First-principles data

## Cu3GaGe (space group Pmmn)
DFT-r2SCAN results
size of the Ge NMR quadrupolar coupling CQ: 44.3 MHz
highest NQR transition frequency for Ge: 7.33 MHz

## BaLaON (space group Pmc21)
DFT-r2SCAN results
theoretical bandgap: 1.48 eV